formula & system & functional & remark & result \\
\hline
bare AlN(10-10) & surface Al atom (bonded to 3 N, and to Cl of the adsorbate; level with the adsorbate-free surface's top heavy atom; Al-N 1.78 to 1.90 Å, Al-adsorbate Cl 2.35 Å; one of 2 alike) beside intact adsorbed ZrCl4, coverage 1.08 per nm² & HSE06 ΔSCF on r2SCAN+rVV10 geometries & its lab check passed, but had no case like this & core-level Al 2p3/2 binding-energy shift (relative to the substrate's own line) 0.57 eV \\
gas-phase dissociative electron attachment e⁻ + Ir(EtCp) → Ir⁻ + EtCp & - & PBE0-D3(BJ)//ωB97X-D3(BJ) & not checked against measurements & thermochemical threshold energy at 0 K 1.51 eV \\
amorphous In-Ga-Zn-O (In:Ga:Zn = 3:1:2) & O atom (bonded to 1 In, 1 Ga and 1 Zn; 2.84 Å from the defect) at an O vacancy (charge +2; the missing O was bonded to 1 In and 3 Zn; nearest metals Zn at 2.2 Å, In at 2.3 Å, Zn at 2.5 Å, Zn at 2.5 Å and Zn at 3.4 Å) & HSE06 on r2SCAN geometries & such values missed their lab check; a learned potential made the glass & quadrupole coupling C_Q of ¹⁷O 4.99 MHz \\
coincidence interface of Al-terminated θ-CuAl2(001) with TiN(001) & surface cell ratio 1:4, misorientation 0°, ε1 = 0.3% and ε2 = 0.3% in TiN & PBEsol & not checked against measurements; an idealized interface & work of cleaving inside the CuAl2, leaving its interfacial layer attached 2.68 J/m² \\
free-standing (01-11) film of 6 cation layers cut from hexagonal (P-3m1) La2O3 & indexed on a 3.9 × 3.9 × 6.1 Å cell, 2×1 cell, with 1 × (O replaced by 2 F) on each face per 55 Å² cell & one-shot HSE06 on r2SCAN+rVV10 orbitals and geometries & not checked against measurements; the k-mesh can miss a band edge & ionisation energy (mean of both faces) 6.60 eV; electron affinity (mean of both faces) 1.11 eV; calculated band gap (counting any surface states) 5.49 eV \\
the gas-phase reaction Sn(acnac)2 → Sn(acnac) + acnac & acnac: 4-methylamino-3-penten-2-onato & a collision-limit estimate on ωB97M-V//PBE0-D3(BJ) & not checked against measurements & log10 of an upper bound on the high-pressure rate constant in s⁻¹ (200 °C) -14.0; log10 of an upper bound on the high-pressure rate constant in s⁻¹ (300 °C) -7.8; log10 of an upper bound on the high-pressure rate constant in s⁻¹ (400 °C) -3.4 \\
a-Al₂O₃ with a surface OH coverage of 7.2 per nm² & reaction [CH3S]* + MoCl5 → Cl* + [CH3S]MoCl4 at a full inhibitor layer of methanethiol (bound by MeSH + OH* → CH3S* + H2O; 4.5 per nm²), less one molecule per cell,, 1.11 nm² periodic slab, gas held at 10 Pa & transition-state theory on rev-vdW-DF2//r2SCAN+rVV10 & not checked against measurements; an unconfirmed saddle; one patch of a glass that a learned potential made; the slab has a lower form; with estimated vibrations & log10 of the net rate per site in s⁻¹, ignoring competing reactions (250 °C) 4.1; log10 of the net rate per site in s⁻¹, ignoring competing reactions (400 °C) 4.1; log10 of the net rate per site in s⁻¹, ignoring competing reactions (550 °C) 3.8 \\
the gas-phase ion-pair formation e⁻ + GaH(OH)2 → GaH(OH)⁺ + OH⁻ + e⁻ & - & B2GP-PLYP-D3(BJ)//ωB97X-D3(BJ) & not checked against measurements & thermochemical threshold energy at 0 K 9.98 eV \\